Calculated properties

PBEsol predicts that the band of the Ge-Cl stretch of Cl bonded to Ge (one mode per cell) at the reacting site before the step Cl* + H* → HCl(g) (with one atom from each of two neighbouring top atoms that aren't dimerised (GeH-Cl and GeH-H); each site atom also has an outer H) on otherwise H-covered Si(001)-2×1 (2.4 nm² cell) has a band position (harmonic approximation) of 374 cm-1.